Nb$_4$Rh$_4$Sn$_3$Sb (space group P-43m), -0.5% isotropic strain within the (111) plane
functional: HSE06
electronic DOS in a window of about ±0.4 eV centered on the Fermi energy: 0.714 states/eV per atom
strain-induced change in total energy: 0.835 meV atom⁻¹
mean in-plane stress (negative in compression): -1.406 GPa